DFT results

Formula  Space group  Case  Method  Remark  Result
alpha-alumina  -  oxygen-site vacancy next to nitrogen on the oxygen site (VO–NO), net magnetization 1 μB (q = +2), 0 μB (q = +1), metastable geometry for q = +1  HSE06 + one-dimensional multiphonon theory  depends on where the coupling is taken; such values missed their lab check badly, and real capture can be far faster  direct multiphonon capture cross-section at 300 K (hole capture at charge +1) 4.2e-18 cm²; direct multiphonon capture cross-section at 150 K (hole capture at charge +1) 5.4e-19 cm²; direct multiphonon capture cross-section at 450 K (hole capture at charge +1) 1.1e-17 cm²; direct multiphonon capture coefficient at 300 K (hole capture at charge +1) 3.4e-11 cm³/s; activation energy of the capture cross-section near 300 K (hole capture at charge +1) 0.07 eV
4H-silicon carbide  P6₃mc  magnesium on the silicon site next to antisite carbon on the silicon sublattice (MgSi–CSi), both on k sites of Si, spin moment 1 μB in charge state -1 and 0 μB in charge state -2  HSE06 + one-dimensional multiphonon theory  other routes probably dominate; such values missed their lab check badly, and real capture can be far faster  direct multiphonon capture cross-section at 300 K (electron capture at charge -1) 6.6e-22 cm²; direct multiphonon capture cross-section at 150 K (electron capture at charge -1) 1.1e-22 cm²; direct multiphonon capture cross-section at 450 K (electron capture at charge -1) 2.9e-21 cm²; direct multiphonon capture coefficient at 300 K (electron capture at charge -1) 1.3e-14 cm³/s; activation energy of the capture cross-section near 300 K (electron capture at charge -1) 0.08 eV
IGZO  P2/m  zinc-site vacancy next to tin on the gallium site (VZn–SnGa), cation-ordered structure, total magnetic moment 1 μB for q = 0 and 0 μB for q = -1  HSE06 + one-dimensional multiphonon theory  one charge is never the lowest (negative U); the carrier changes its orbital on the way; such values missed their lab check badly, and real capture can be far faster  direct multiphonon capture cross-section at 300 K (electron capture at charge 0) 8.7e-18 cm²; direct multiphonon capture cross-section at 150 K (electron capture at charge 0) 1.5e-18 cm²; direct multiphonon capture cross-section at 450 K (electron capture at charge 0) 3.1e-17 cm²; direct multiphonon capture coefficient at 300 K (electron capture at charge 0) 2e-10 cm³/s; activation energy of the capture cross-section near 300 K (electron capture at charge 0) 0.08 eV
beta-silicon nitride  -  carbon on the silicon site next to aluminum on the silicon site (CSi–AlSi), spin-polarized, total moment 0 μB at charge state -1 and 1 μB at charge state -2  HISS + one-dimensional multiphonon theory with HSE06 coupling  the pair isn't bound at some charges; such values missed their lab check badly, and real capture can be far faster  direct multiphonon capture cross-section at 300 K (electron capture at charge -1) 5.2e-20 cm²
monoclinic zirconia  P2₁/c  vanadium on the zirconium site, spin-polarized, total moment 1 μB at charge state 0 and 2 μB at charge state -1  HISS + one-dimensional multiphonon theory with HSE06 coupling  the carrier changes its orbital on the way; from an extrapolated curve; such values missed their lab check badly, and real capture can be far faster  direct multiphonon capture cross-section at 300 K (electron capture at charge 0) 2.5e-21 cm²
MgO  Fm-3m  interstitial O, net spin 1 μB at charge -1 and 0 μB at charge -2  r2SCAN + one-dimensional multiphonon theory with HSE06 coupling  one charge is never the lowest (negative U); the carrier changes its orbital on the way; one vibration describes it poorly; such values missed their lab check badly, and real capture can be far faster  direct multiphonon capture cross-section at 300 K (electron capture at charge -1) 1.9e-21 cm²
low quartz (silica)  -  carbon on the oxygen site next to arsenic on the silicon site (CO–AsSi), spin-polarized, total moment 1 μB at charge state +2 and 0 μB at charge state +1  HSE06 + one-dimensional multiphonon theory  it has rearranged away from the named sites; the same atoms are lower as another defect; the repulsion is overstated; such values missed their lab check badly, and real capture can be far faster  direct multiphonon capture cross-section at 300 K (hole capture at charge +1) 4e-24 cm²; direct multiphonon capture cross-section at 450 K (hole capture at charge +1) 7.4e-23 cm²; direct multiphonon capture coefficient at 300 K (hole capture at charge +1) 2.3e-17 cm³/s; activation energy of the capture cross-section near 300 K (hole capture at charge +1) 0.20 eV
wurtzite ZnO  P63mc  Mo on Zn's site, net spin 1 μB at charge +3 and 2 μB at charge +2  r2SCAN + one-dimensional multiphonon theory with HSE06 coupling  other routes probably dominate; the repulsion is overstated; such values missed their lab check badly, and real capture can be far faster  direct multiphonon capture cross-section at 300 K (hole capture at charge +2) 1.9e-24 cm²